Simulation summary

[r2SCAN+rVV10] amorphous SiOₓ with x = 1.5 (modelled as Si44O66), reaction Si-O + NH3 → Si-NH2 + H-O of one molecule with one Si-O bond, at one 1.63 Å bond picked for a low transition state, with the attacked Si bonded to 3 O and 1 Si, and the leaving O to 2 Si at an angle of 157° to the bond (remark: the glass is a bond-switching model): theoretical gamma-point energy gap of the simulation cell before exposure to the molecule = 3.02 eV, theoretical cell bandgap at the Γ point with the molecule adjacent, prior to reaction = 3.06 eV, theoretical Γ–Γ gap of the periodic cell in the product configuration = 2.96 eV
[PBE0-D3(BJ) on r2SCAN+rVV10 geometries] GeS₂ in the amorphous state, reaction Ge-S + HCl → Ge-Cl + H-S of one molecule with one Ge-S bond, one representative site, d(Ge–S) = 2.22 Å, ∠Ge–S–Ge = 106°, attacked Ge bound to 4 S, leaving S to 2 Ge (remark: a learned potential made the glass): theoretical gamma-point energy gap of the simulation cell before exposure to the molecule = 3.00 eV, theoretical cell bandgap at the Γ point with the molecule adjacent, prior to reaction = 3.04 eV, theoretical supercell bandgap at the Γ point in the transition state = 2.96 eV, theoretical Γ–Γ gap of the periodic cell in the product configuration = 3.08 eV
[PBE0-D3(BJ) on r2SCAN+rVV10 geometries] InGaZnO₄ in the amorphous state, reaction In-O + H2S → In-SH + H-O of one molecule with one In-O bond, for one 2.13 Å In–O linkage taken as typical, its attacked In having 6 bonds to O and its outgoing O having 1 to Ga and 2 to In, at 98° and 136° to the linkage (remark: a learned potential made the glass; the molecule falls apart with no barrier): theoretical Γ–Γ gap of the periodic cell in the product configuration = 3.19 eV
[r2SCAN+rVV10] amorphous SnO2, reaction Sn-O + CH3OH → Sn-OCH3 + H-O of one molecule with one Sn-O bond, at one 2.28 Å bond picked as typical, with the attacked Sn bonded to 6 O, and the leaving O to 3 Sn at angles of 100° and 136° to the bond (remark: a learned potential made the glass; the molecule falls apart with no barrier): theoretical Γ–Γ gap of the periodic cell in the product configuration = 1.21 eV
[PBE0-D3(BJ) on r2SCAN+rVV10 geometries] WO₃ in the amorphous state, reaction W-O + HCl → W-Cl + H-O of one molecule with one W-O bond, one representative site, d(W–O) = 1.93 Å, ∠W–O–W = 109°, attacked W bound to 6 O, leaving O to 2 W (remark: a learned potential made the glass; its cells are open ones, with large voids; the attacked bond doesn't fully break): theoretical supercell bandgap at the Γ point in the transition state = 3.27 eV, theoretical Γ–Γ gap of the periodic cell in the product configuration = 4.19 eV
[PBE0-D3(BJ) on r2SCAN+rVV10 geometries] Al₃O₃N in the amorphous state, reaction Al-N + NH3 → Al-NH2 + H-N of one molecule with one Al-N bond, at one 1.88 Å bond picked for a low transition state and for a low product, with the attacked Al bonded to 4 O and 1 N, and the leaving N to 4 Al at angles of 89°, 109° and 110° to the bond (remark: a learned potential made the glass; the attacked bond doesn't fully break): theoretical supercell bandgap at the Γ point in the transition state = 5.63 eV, theoretical Γ–Γ gap of the periodic cell in the product configuration = 5.55 eV
[PBE0-D3(BJ) on r2SCAN+rVV10 geometries] hydrogenated amorphous silicon-carbon alloy (a-SiC:H) with 42 at.% H (model composition Si₄₀C₄₄H₆₀), reaction Si-H + CH3OH → Si-OCH3 + H2 of one molecule with one Si-H bond, local environment of one 1.49 Å bond selected for an energetically low transition state: target Si linked to 1 H and 3 C, outgoing H to 1 Si (remark: the glass is a bond-switching model): theoretical gamma-point energy gap of the simulation cell before exposure to the molecule = 4.32 eV, theoretical cell bandgap at the Γ point with the molecule adjacent, prior to reaction = 4.33 eV, theoretical supercell bandgap at the Γ point in the transition state = 4.30 eV, theoretical Γ–Γ gap of the periodic cell in the product configuration = 4.31 eV
[r2SCAN+rVV10] Nb₂O₅ in the amorphous state, reaction Nb-O + H2S → Nb-SH + H-O of one molecule with one Nb-O bond, one representative site, d(Nb–O) = 2.01 Å, ∠Nb–O–Nb = 141°, attacked Nb bound to 5 O, leaving O to 2 Nb (remark: a learned potential made the glass; the attacked bond doesn't fully break): theoretical supercell bandgap at the Γ point in the transition state = 2.63 eV, theoretical Γ–Γ gap of the periodic cell in the product configuration = 2.02 eV